Computed values

| crystal | space group | method | shear modulus [GPa] | Young's modulus [GPa] |
|---|---|---|---|---|
| CrP2Se6 | R3, no. 146 | r2SCAN | 9 | 23 |
| InMo3Se3 (indium molybdenum selenide) | P63/m, no. 176 | r2SCAN+rVV10 | 25 | 63 |